Calculated properties

Calculations on anatase-phase TiO2 with 1 Ti replaced by Nd and 1 O replaced by F in a cell of 16 formula units (lowest arrangement found, stress-free, space group P1, the ideal anatase cell's axes a ≤ b, single domain at 0 K and fixed strain) with PBEsol (remark: the same calculation in r2SCAN+rVV10 missed its lab check; the cell is polar, so this may be a frozen ferroelectric's response) yield a permittivity between fields of ±1 MV/cm (along b) of 65.5, a polarization induced by 1 MV/cm (along b, in the stiffer sense) of 5.61 μC/cm², an energy density stored at 1 MV/cm (along b, in the stiffer sense) of 2.75 J/cm³, a polarization induced by 1 MV/cm (along b, in the softer sense) of 5.81 μC/cm² and an energy density stored at 1 MV/cm (along b, in the softer sense) of 2.90 J/cm³.